## amorphous 2:1:2 indium-gallium-zinc oxide, Ga atom (bonded to 4 O at 1.81 to 1.92 Å), defect-free, quenched sample 5
DFT-r2SCAN results
remark: such values missed their lab check; a learned potential made the glass; the sign means little, as η is near 1
quadrupole interaction constant C_Q of the ⁷¹Ga nucleus: 19.0 MHz
η<sub>Q</sub>: 0.90

## amorphous Ga-Zn-O with Ga:Zn = 2:1, Ga atom (bonded to 5 O; to 4 O without the defect; 1.87 Å from the defect) at an O vacancy (charge +2; the missing O was bonded to 3 Ga; nearest metals Ga at 1.9 Å, Ga at 1.9 Å, Ga at 2.1 Å, Ga at 3.2 Å and Zn at 3.5 Å)
LAK on r2SCAN geometries results
remark: such values missed their lab check; a learned potential made the glass; includes a lasting rearrangement of the glass
quadrupole interaction constant C_Q of the ⁷¹Ga nucleus: 19.5 MHz

## amorphous In-Ga-O with In:Ga = 1:5, Ga atom (bonded to 5 O at 1.87 to 2.11 Å), defect-free, quenched sample 5
HSE06 on r2SCAN geometries results
remark: such values missed their lab check; a learned potential made the glass; the sign means little, as η is near 1
quadrupole interaction constant C_Q of the ⁷¹Ga nucleus: 14.5 MHz

## amorphous In-Ga-O with In:Ga = 1:2, Ga atom (bonded to 4 O; 3.16 Å from the defect) at an O vacancy (charge +2; the missing O was bonded to 1 In and 3 Ga; nearest metals Ga at 1.8 Å, Ga at 2.3 Å, In at 2.8 Å, Ga at 3.2 Å and Ga at 3.5 Å)
LAK on r2SCAN geometries results
remark: such values missed their lab check; a learned potential made the glass
quadrupole interaction constant C_Q of the ⁷¹Ga nucleus: 21.8 MHz

## amorphous Ga-Zn-O with Ga:Zn = 5:1, Ga atom (bonded to 4 O; 2.88 Å from the defect) at an O vacancy holding one H (charge +1; as H on metal; the missing O was bonded to 2 Ga and 1 Zn; nearest metals Ga at 1.8 Å, Ga at 2.2 Å, Zn at 2.4 Å, Ga at 2.9 Å and Ga at 3.1 Å)
LAK on r2SCAN geometries results
remark: such values missed their lab check; a learned potential made the glass
quadrupole interaction constant C_Q of the ⁷¹Ga nucleus: 17.2 MHz

## amorphous Ga-Zn-O with Ga:Zn = 1:1, Ga atom (bonded to 4 O; 3.20 Å from the defect) at interstitial H (charge +1; as a hydroxyl; nearest metals Ga at 2.4 Å, Zn at 2.6 Å, Ga at 3.2 Å, Zn at 3.4 Å and Zn at 3.6 Å)
HSE06 on r2SCAN geometries results
remark: such values missed their lab check; a learned potential made the glass; includes a lasting rearrangement of the glass; the sign means little, as η is near 1
quadrupole interaction constant C_Q of the ⁷¹Ga nucleus: -9.5 MHz

## amorphous 3:2:1 indium-gallium-zinc oxide, Ga atom (bonded to 4 O; 3.90 Å from the defect) at interstitial H (charge -1; as H on metal; nearest metals In at 1.8 Å, In at 2.2 Å, Zn at 2.8 Å, In at 3.2 Å and Ga at 3.4 Å)
DFT-r2SCAN results
remark: such values missed their lab check; a learned potential made the glass; usually not the lowest form at this charge
quadrupole interaction constant C_Q of the ⁷¹Ga nucleus: 7.5 MHz
η<sub>Q</sub>: 0.71

## amorphous 1:4:1 indium-gallium-zinc oxide, Ga atom (bonded to 4 O; 3.40 Å from the defect) at interstitial H (charge -1; as H on metal; nearest metals Ga at 1.7 Å, Ga at 1.8 Å, Ga at 2.6 Å, Zn at 2.7 Å and In at 3.1 Å)
LAK on r2SCAN geometries results
remark: such values missed their lab check; a learned potential made the glass; usually not the lowest form at this charge; the sign means little, as η is near 1
quadrupole interaction constant C_Q of the ⁷¹Ga nucleus: -4.3 MHz

## amorphous 1:3:6 indium-gallium-zinc oxide, Ga atom (neighbours O at 1.85, 1.93, 2.02 and 2.14 Å; H at 1.60 Å; nearest metal Zn at 2.77 Å; 1.6 Å from the defect) at an O vacancy with one H 3.7 Å away (charge -1; as H on metal; the missing O was bonded to 1 Ga and 3 Zn; the metals nearest to the vacant site are Ga at 1.3 Å, Ga at 1.7 Å, Zn at 2.3 Å, Zn at 3.3 Å and Zn at 3.4 Å)
LAK on r2SCAN geometries results
remark: such values missed their lab check; a learned potential made the glass; metals trap two of the electrons, and in HSE06 such forms are almost never as stable as charge +1; the sign means little, as η is near 1
quadrupole interaction constant C_Q of the ⁷¹Ga nucleus: -22.9 MHz
η<sub>Q</sub>: 1

## amorphous Ga<sub>2</sub>O<sub>3</sub> (a-Ga<sub>2</sub>O<sub>3</sub>), Ga atom (bonded to 4 O; 3.28 Å from the defect) at interstitial H (charge -1; as H on metal; nearest metals Ga at 1.6 Å, Ga at 1.8 Å, Ga at 2.8 Å, Ga at 2.9 Å and Ga at 3.0 Å)
DFT-r2SCAN results
remark: such values missed their lab check; a learned potential made the glass; usually not the lowest form at this charge
quadrupole interaction constant C_Q of the ⁷¹Ga nucleus: -14.4 MHz
η<sub>Q</sub>: 0.64

## amorphous In-Ga-Zn oxide (In:Ga:Zn = 1:1:4), Ga atom (bonded to 4 O; 3.32 Å from the defect) at an O vacancy with one H 2.1 Å away (charge -1; as H on metal; the missing O was bonded to 1 Ga and 2 Zn; the metals nearest to the vacant site are Ga at 1.5 Å, Zn at 1.6 Å, Zn at 1.9 Å, Ga at 3.3 Å and Zn at 3.4 Å)
DFT-r2SCAN results
remark: such values missed their lab check; a learned potential made the glass; it may ionize in a larger cell; metals trap two of the electrons, and in HSE06 such forms are almost never as stable as charge +1
quadrupole interaction constant C_Q of the ⁷¹Ga nucleus: -9.5 MHz
η<sub>Q</sub>: 0.60

## amorphous InGaZnO<sub>4</sub> (a-InGaZnO<sub>4</sub>), Ga atom (bonded to 4 O; 2.92 Å from the defect) at an O vacancy (charge +2; the missing O was bonded to 2 Ga and 1 Zn; nearest metals Zn at 2.1 Å, Ga at 2.4 Å, Zn at 2.9 Å, Ga at 2.9 Å and In at 3.1 Å)
DFT-r2SCAN results
remark: such values missed their lab check; a learned potential made the glass
quadrupole interaction constant C_Q of the ⁷¹Ga nucleus: 18.2 MHz
η<sub>Q</sub>: 0.89

## amorphous In-Ga-O with In:Ga = 1:1, Ga atom (bonded to 4 O; 3.48 Å from the defect) at an O vacancy (charge +2; the missing O was bonded to 3 Ga; nearest metals Ga at 2.2 Å, Ga at 2.2 Å, Ga at 2.8 Å, Ga at 2.9 Å and Ga at 3.5 Å)
LAK on r2SCAN geometries results
remark: such values missed their lab check; a learned potential made the glass
quadrupole interaction constant C_Q of the ⁷¹Ga nucleus: -13.4 MHz

## amorphous Ga-Zn-O with Ga:Zn = 1:5, Ga atom (bonded to 4 O; 3.60 Å from the defect) at an O vacancy (charge 0; the missing O was bonded to 2 Ga and 1 Zn; nearest metals Ga at 1.6 Å, Ga at 1.8 Å, Zn at 2.5 Å, Zn at 3.0 Å and Zn at 3.4 Å)
HSE06 on r2SCAN geometries results
remark: such values missed their lab check; a learned potential made the glass
quadrupole interaction constant C_Q of the ⁷¹Ga nucleus: -16.1 MHz

## amorphous 1:2:1 indium-gallium-zinc oxide, Ga atom (bonded to 4 O; 2.22 Å from the defect) at interstitial H (charge -1; as a hydroxyl; nearest metals Ga at 2.2 Å, Zn at 2.4 Å, Zn at 2.5 Å, Ga at 2.5 Å and Zn at 2.6 Å)
DFT-r2SCAN results
remark: such values missed their lab check; a learned potential made the glass; metals trap two of the electrons, and in HSE06 such forms are almost never as stable as charge +1; includes a lasting rearrangement of the glass
quadrupole interaction constant C_Q of the ⁷¹Ga nucleus: 9.5 MHz
η<sub>Q</sub>: 0.88

## amorphous 2:3:1 indium-gallium-zinc oxide, Ga atom (with a share of the trapped electrons; neighbours O at 1.91, 1.92 and 1.93 Å; nearest metal Ga at 2.47 Å; 2.02 Å from the defect) at an O vacancy (charge 0; the missing O was bonded to 2 Ga and 1 Zn; nearest metals Ga at 0.9 Å, Ga at 2.0 Å, Zn at 2.2 Å, Zn at 2.9 Å and Ga at 3.2 Å)
LAK on r2SCAN geometries results
remark: such values missed their lab check; a learned potential made the glass; includes a lasting rearrangement of the glass; the sign means little, as η is near 1
quadrupole interaction constant C_Q of the ⁷¹Ga nucleus: -22.7 MHz
η<sub>Q</sub>: 0.99